DFT (r2SCAN) predicts that V3Mn4Ga (space group R-3m, #166) (remark: doubtful) has a density of 6.730 g/cm³, a mean distance to the nearest neighbour of 2.575 Å, a lattice constant a of 4.254 Å, a lattice constant c of 20.89 Å and a mean distance from the Ga site to its 14 nearest neighbours of 2.777 Å.
DFT (r2SCAN) gives LaVO3 (space group Imma, #74) a density of 6.544 g/cm³, a mean distance to the nearest neighbour of 2.066 Å, a lattice constant a of 5.443 Å, a lattice constant b of 7.962 Å, a lattice constant c of 5.571 Å and a mean distance from the V site to its 6 nearest neighbours of 2.001 Å.
DFT (PBEsol) predicts that BaTeCl6 (space group C2, #5) has a density of 3.283 g/cm³, a mean distance to the nearest neighbour of 2.617 Å, a lattice constant a of 8.178 Å, a lattice constant b of 8.765 Å, a lattice constant c of 7.547 Å and a β of the conventional cell of 116.7 °.
DFT (PBEsol) predicts that Pt4CoCu3O8 (space group R-3m) has a density of 11.25 g/cm³, a mean distance to the nearest neighbour of 1.926 Å, a lattice constant a of 5.735 Å, a lattice constant c of 18.00 Å and a mean distance from the Pt site to its 2 nearest neighbours of 1.960 Å.